1. Zr3O3N2 [Cmc21, no. 36]: r²SCAN strongest infrared line 442 cm-1, strongest infrared line's intensity 3762 km/mol, total infrared intensity 13573 km/mol, highest polar longitudinal frequency 863 cm-1